First-principles data

When NaAlSe₂ in C2/c (-1.6% biaxial strain parallel to (001)) is calculated with r2SCAN (remark: without LO-TO splitting), the highest zone-center phonon is 422 cm⁻¹.
When SnCdTe₂ in P3m1 is calculated with rVV10 (remark: without LO-TO splitting), the highest zone-center phonon is 161 cm⁻¹.